First-principles data

HSE gives a Na_{Ge} center in Ge1 S2 [I-42d] (1 in 10) (remark: doubtful: it includes the strain energy of another functional's geometry) a substitution energy E_sub of 1.86 eV.